MoO3 adsorbed on Mo(111)
functional: rev-vdW-DF2
remark: this method missed its lab check on binding energies
harmonic free energy of adsorption at 10 Pa and 200 °C: -6.31 eV
harmonic free energy of adsorption at 10 Pa and 300 °C: -6.02 eV
harmonic free energy of adsorption at 10 Pa and 400 °C: -5.74 eV

a free-standing (001) film of 5 cation layers cut from antipolar orthorhombic (Pbca) ZrO2, indexed on a 10.1 × 5.3 × 5.1 Å cell, bare
functional: r2SCAN+rVV10
remark: not checked against measurements; the k-mesh can miss a band edge
EA (bulk band edge, mean of both faces): 2.89 eV

tetragonal Zr2Al (I4/mcm, tetragonal), structure optimized with r2SCAN
functional: LAK + Boltzmann transport with a constant mean free path
remark: not checked against measurements
transverse orbital magnetoresistance Δρ/ρ at Bλ = 100 T nm (averaged over three axes): 3.0 %
transverse orbital magnetoresistance Δρ/ρ at Bλ = 1000 T nm (averaged over three axes): 56 %
longitudinal orbital magnetoresistance Δρ/ρ at Bℓ = 100 T nm, averaged over three axes: 1.5 %
longitudinal orbital magnetoresistance Δρ/ρ at Bℓ = 1000 T nm, averaged over three axes: 20 %

Se-substitutional N in freestanding ML InSe
functional: rev-vdW-DF2
remark: not checked against measurements
formation enthalpy of the neutral defect with respect to N2(g) and Se(s): 2.75 eV